First-principles data

Calculations on diamond cubic Si in Fd-3m with OFR2 yield a bulk modulus of 95 GPa. Measurements on it find a bulk modulus of 97.9 GPa (diamond anvil XRD).
Calculations on rhombohedral rhodium sesquioxide in R-3c with revTPSS yield a volume of 11 Å³ per atom.